According to r²SCAN on HSE06 geometries, a defect pair of Cu on the Zn site and Ga on the Zn site in wurtzite zinc oxide (+1 charge state, S = 1/2, symmetry close to C1) has a total spin population on the Cu atoms of 0.68 electrons, a total spin population on the Ga atoms of 0.00 electrons, a total spin population on the O atoms of 0.30 electrons and a total spin population on the Zn atoms of 0.02 electrons.

At the HSE06 level, a defect pair of Si on the Hf site and interstitial Cu in monoclinic hafnium oxide in P2_1/c, #14 (+2 charge state, S = 1/2, symmetry close to C1) shows a total spin population on the Cu atoms of 0.68 electrons, a total spin population on the Hf atoms of -0.01 electrons, a total spin population on the O atoms of 0.33 electrons and a total spin population on the Si atoms of 0.00 electrons.